Computed values

SnSi7C8 (Pm) was studied in PET-OMAD-S+D3(BJ) (machine-learned potential), where its wavenumber of the lowest-lying optical phonon at the Brillouin zone centre (negative if imaginary) equals 118.1 cm^-1.

TiTa₂NbN₄ (R3m) was studied in r²SCAN+SOC, where its DOS near EF (about ±0.2 eV) equals 0.421 states/eV per atom.

InGaPAs (Pm) was studied in PBEsol, where its heat of formation equals -0.3 eV atom⁻¹.

LaAlNb₂O₈ (C2) was studied in MACE-MPA-0+D3(BJ) (machine-learned potential), where its average volume per atom equals 13 Å3/atom.